* Be2MgTe3 (Cc), Be vacancy defect (VBe), Wyck. 4a, frac. coords. 0.5 0.24 0.99: r2SCAN+rVV10 with HSE06 band edges (remark: further charges may be stable) transition level above valence band (-1/-2) 1.20 eV, transition level below conduction band (-1/-2) 1.55 eV